First-principles data

Within r²SCAN+rVV10, NbNTe [P4/nmm] is found to have a calculated density of 6.87 g cm⁻³, an energy relative to competing phases of 189 meV atom⁻¹, a cohesive energy of 5.44 eV/atom and a density of states at the Fermi energy of 0.50 per eV per atom. Within DFT-HSE06, β-BaZn2As2 [I4/mmm] is found to have a computed direct band gap of 0.82 eV. Gd4Ni3 [I-43d] was studied in DFT-PBE, where its mean atomic volume equals 22.5 Å³/atom. Within DFT-r2SCAN, InIrPa [P-62m] is found to have a formation energy of -0.72 eV/atom. Within r²SCAN+rVV10, Cl5H4K [I4_1md] is found to have a computed direct band gap of 6.27 eV. Within DFT-r2SCAN, AsPtZr [F-43m] (NSP calculation) is found to have a formation energy of -0.83 eV/atom. BeGeN2 [Pna2_1] was studied in r²SCAN, at 300 K with vibrations, where its V(300 K) from r2SCAN with phonon contributions equals 9.29 Å³/atom. IK5O6 [C2/m] was studied in DFT-r2SCAN, where its computed energy band gap equals 2.45 eV. Within DFT-r2SCAN, Nb2Os3Si [P6_3/mmc] is found to have a net magnetic moment μ of 0.00 μ_B/atom. beta-diniobium nitride [P-31m] was studied in DFT-r2SCAN, where its calculated density equals 8.21 g cm⁻³, its energy relative to competing phases equals -149 meV atom⁻¹, its cohesive energy equals 6.94 eV/atom and its density of states at the Fermi energy equals 0.37 per eV per atom. In the lab, Nb2N (phase not stated) shows a density of 8.231 g/cm³ (X-ray density). Within r²SCAN+rVV10, InAlP2 [P-4m2] is found to have a mean atomic volume of 22.8 Å³/atom. BaBrLaO2 [Cmmm] was studied in r²SCAN+D3, where its net magnetic moment μ equals 0.00 μ_B/atom.